{"compound": "zinc blende ZnS", "system": "-3% biaxial strain in the (001) plane", "experimental value": "unstrained ZnS (zinc-blende, F-43m): band gap 3.67 eV (298 K, direct, optical absorption)", "method": "optB88-vdW", "calculated minimum vertical band gap [eV]": 1.985}
{"compound": "GaBP2", "space_group": "P3m1", "system": "+3% biaxial strain in the (0001) plane", "method": "HSE06@PBE", "calculated minimum vertical band gap [eV]": 1.510}
{"compound": "gallium phosphide", "system": "-3% biaxial strain in the (111) plane", "experimental value": "unstrained GaP (F-43m): smallest direct gap 2.76 eV (300 K)", "method": "HSE06", "calculated minimum vertical band gap [eV]": 2.962}
{"compound": "rhombohedral Ba2CuO2I", "space_group": "R-3m", "method": "PBEsol", "calculated minimum vertical band gap [eV]": 2.151}